Calculated properties

the gas-phase dissociative ionization e⁻ + HfF4(OH2) → HfF4⁺ + H2O + 2 e⁻ was studied in B2GP-PLYP-D3(BJ)//ωB97X-D3(BJ) (remark: not checked against measurements), where its 0 K thermochemical limit for the reaction equals 15.01 eV. Within ωB97M-V//ωB97X-D3(BJ), the gas-phase ion-pair formation e⁻ + MoFCl4 → MoCl4⁺ + F⁻ + e⁻ (remark: not checked against measurements) is found to have a 0 K thermochemical limit for the reaction of 8.84 eV. Within ωB97M-V//ωB97X-D3(BJ), the electron-impact fragmentation of CoOCl gas into the cation CoCl⁺ and the atomic anion O⁻ (remark: not checked against measurements; unsure, as CCSD(T) disagrees) is found to have a 0 K thermochemical limit for the reaction of 11.14 eV. the gas-phase ion-pair formation e⁻ + MoO(NMe2)2 → MoO(NMe2)⁺ + NMe2⁻ + e⁻ was studied in PBE0-D3(BJ)//ωB97X-D3(BJ) (remark: not checked against measurements), where its 0 K thermochemical limit for the reaction equals 9.85 eV. Within PBE0-D3(BJ)//ωB97X-D3(BJ), the NCO⁻ + AlH2 fragmentation channel in DEA to gaseous AlH2(NCO) (remark: not checked against measurements) is found to have a 0 K thermochemical limit for the reaction of 1.78 eV. the gas-phase dissociative electron attachment e⁻ + (SiMeCl2)2 → CH3SiCl2SiCl2CH2 + H⁻ (parent molecule: 1,1,2,2-tetrachloro-1,2-dimethyldisilane) was studied in ωB97M-V//ωB97X-D3(BJ) (remark: not checked against measurements), where its 0 K thermochemical limit for the reaction equals 3.58 eV. the gas-phase dissociative ionization e⁻ + BHI2 → BHI + I⁺ + 2 e⁻ was studied in r2SCAN-D4//ωB97X-D3(BJ) (remark: not checked against measurements), where its 0 K thermochemical limit for the reaction equals 13.81 eV. the gas-phase dissociative electron attachment e⁻ + NiCl2(NMe3) → NiCl(NMe3) + Cl⁻ was studied in B2GP-PLYP-D3(BJ)//ωB97X-D3(BJ) (remark: not checked against measurements), where its 0 K thermochemical limit for the reaction equals -0.62 eV.